1. amorphous InGaZnO4 (cooled at 270 K/ps), O atom (bonded to 1 In and 2 Ga; 3.17 Å from the defect) at an O vacancy holding one H (charge -1; as H on metal; the missing O was bonded to 2 In and 2 Ga; nearest metals Ga at 1.8 Å, Ga at 2.3 Å, In at 2.5 Å, Zn at 3.4 Å and In at 3.5 Å): r²SCAN (remark: not checked against measurements; a learned potential made the glass; the structure isn't a minimum in HSE06; it may ionize in a larger cell; metals trap two of the electrons, and in HSE06 such forms are almost never as stable as charge +1; includes a lasting rearrangement of the glass; without the cell's charged background, about 0.2 eV higher per unit of positive charge; with the core hole its sign may differ) initial-state O 1s binding-energy shift (relative to its element's mean in the defect-free film) 0.01 eV, initial-state O 1s binding-energy shift (relative to the same atom without the defect) -0.11 eV